- IrPd$_3$(100) surface (I4/mmm, no. 139), 3.9 Å thick film: DFT (r2SCAN) work function 5.09 eV
- TaW$_2$S$_3$Se$_3$ (Cm, no. 8), ultrathin sheet, 3-layer-thick film: DFT (r2SCAN) calculated E$_g$ 0.00 eV
- Heusler TiCu$_2$Al, Mg$_\text{Al}$, 1 of 8 replaced: hybrid DFT (HSE06) substitution energy E$_{sub}$ 0.94 eV
- Sc4As3S (Cmmm): DFT (r2SCAN) density of states within about 0.4 eV of the Fermi energy 0.252 states/eV per atom
- TiNbAu (P4/nmm, no. 129), Au$_\text{Ti}^{0}$, 24-atom supercell: DFT (r2SCAN) density of states within about 0.4 eV of the Fermi energy 0.835 states/eV per atom
- La$_2$RhAu$_3$Zn$_4$ (P-4m2, no. 115), Zn$_\text{Au}^{0}$ (4-fold site), 30-atom supercell, elemental reference states: r2SCAN+SOC (remark: doubtful: it includes the strain energy of another functional's geometry) formation energy 0.60 eV
- Ca2ScPd3 (P4/mmm), (101) surface, 9.6 Å film: optB86b-vdW density of states within about 0.2 eV of the Fermi energy 0.606 states/eV per atom
- Zr$_2$Ge (P-62m, no. 189): DFT-PBEsol (remark: without LO-TO splitting) highest Γ-point phonon frequency 276 cm-1
- Ga$_5$As$_3$Sb$_2$(100) surface (I-4m2, no. 119), 8.3 Å thick film: hybrid DFT (HSE06) ionization potential 5.02 eV
- Ti$_3$Nb$_3$Ta$_2$C$_6$ (Pm, no. 6): MS0 (remark: doubtful: it includes the strain energy of another functional's geometry) enthalpy of formation -0.63 eV atom⁻¹
- U$_2$Co$_2$Al(100) surface (P4/mbm, no. 127), 14.0 Å thick film: DFT (LDA) density of states within about 0.2 eV of the Fermi energy 1.878 states/eV per atom, spin polarization near E$_F$ 34.03 %, maximum local spin moment 1.818 μ_B
- Ta4Nb2C3 (P31m), neutral Nb vacancy, 27-atom cell: DFT (r2SCAN) density of states within about 0.4 eV of the Fermi energy 0.391 states/eV per atom